Computed values

formula	space group	functional	remark	formation energy referenced to the P21/c phases of Pb2O3 and Sn2O3 [meV/atom]
Sn7PbO12	P1	mBEEF	doubtful: it includes the strain energy of another functional's geometry	66.16